Simulation summary

| Formula | Space group | Method | Result |
|---|---|---|---|
| Cs2LiCaCl5 | Cmc21 | r2SCAN+rVV10 | mean Bader charge (Cs) 0.86 e; mean Bader charge (Li) 0.90 e; mean Bader charge (Ca) 1.60 e; mean Bader charge (Cl) -0.84 e |
| YNiBi2 | P4/nmm | r2SCAN meta-GGA | electrons per atom (filled shells, Y 4d) 2.1; band centre from the Fermi level (filled shells, Y 4d) -2.47 eV; electrons per atom (filled shells, Ni 3d) 9.0; band centre from the Fermi level (filled shells, Ni 3d) -1.63 eV; electrons per atom (filled shells, Bi 6s) 1.7; band centre from the Fermi level (filled shells, Bi 6s) -11.26 eV |
| FeCoGaAl | I-4m2 | r2SCAN meta-GGA | energy of formation -0.23 eV per atom |
| MgZrRhPd | F-43m | r2SCAN meta-GGA | volume 16.7 Å³ per atom |
| YPdPtAl | P-6m2 | r2SCAN meta-GGA | plasma frequency 4.70 eV; rms Fermi velocity 5.54 ×10⁵ m/s; resistivity times mean free path 14.0 ×10⁻¹⁶ Ω m²; lowest plasma frequency 3.72 eV; highest plasma frequency 5.13 eV; resistivity times mean free path along best axis 12.1 ×10⁻¹⁶ Ω m² |
| Ba5Ir2 | C2/c | r2SCAN meta-GGA | energy of formation -0.17 eV per atom |
| GdBiO4 | C2/c | r2SCAN meta-GGA | shear modulus 58.2 GPa; Young's modulus 153 GPa; Poisson ratio 0.31; density 8.77 g/cm³; hydrostatic bulk modulus 135 GPa; universal anisotropy index 0.62 |
| Ag4P2S7 | C2/c | r2SCAN meta-GGA | calculated least direct gap slope with log volume 0.27 eV; hydrostatic bulk modulus 33.1 GPa |
| Ba2Pt3AgGe4 | P-4m2 | r2SCAN meta-GGA | plasma frequency 4.14 eV; rms Fermi velocity 5.31 ×10⁵ m/s; resistivity times mean free path 16.0 ×10⁻¹⁶ Ω m²; lowest plasma frequency 2.93 eV; highest plasma frequency 4.63 eV; resistivity times mean free path along best axis 12.6 ×10⁻¹⁶ Ω m² |
| double perovskite Sr2MgUO6 | - | r2SCAN shifted to the HSE06 gap | refractive index at long wavelengths 1.94; electronic permittivity 3.78; refractive index at 589 nm 1.98; birefringence at long wavelengths 0.013; birefringence at 589 nm 0.014; Abbe number 34 |
| Cs3Rb3ZnCoO5 | Cm | HSE06 hybrid DFT | calculated band gap 2.51 eV |
| SrPt2Sn2 | C2/m | r2SCAN meta-GGA | field gradient Vzz (Sr) -8.18 ×10²¹ V/m²; field gradient's asymmetry (Sr) 0.12; quadrupole coupling size (Sr) 60.3 MHz; highest NQR line (Sr) 10.0 MHz; field gradient Vzz (Sn) 15.5 ×10²¹ V/m²; field gradient's asymmetry (Sn) 0.10 |